ordered Ge₀.₅Si₀.₅S₂ [I4̄, #82], Ge monovacancy by hybrid DFT (HSE06) → (+2/0) level relative to the valence band maximum 0.99 eV, (+2/0) level's depth below the conduction band minimum 2.59 eV, (0/-2) level relative to the valence band maximum 2.63 eV, (0/-2) level's depth below the conduction band minimum 0.95 eV
calcium monophosphide [P6̄2m, #189], S dopant on a P site, site 4h at 1/3 2/3 0.2 by hybrid DFT (HSE06) (remark: further charges may be stable) → (+1/0) level relative to the valence band maximum 0.03 eV, (+1/0) level's depth below the conduction band minimum 0.98 eV, (0/-1) level relative to the valence band maximum 0.10 eV, (0/-1) level's depth below the conduction band minimum 0.91 eV